Calculations on an O atom (bonded to 2 In, 1 Ga and 1 Zn; 3.89 Å from the defect) at an O vacancy (charge 0; the missing O was bonded to 1 In and 3 Zn; nearest metals In at 1.6 Å, Zn at 1.8 Å, Zn at 2.2 Å, Zn at 2.6 Å and In at 3.2 Å) in amorphous InGaZnO4 with HSE06 on r2SCAN geometries (remark: such values missed their lab check; a learned potential made the glass) yield a quadrupole coupling C_Q of ¹⁷O of 1.77 MHz.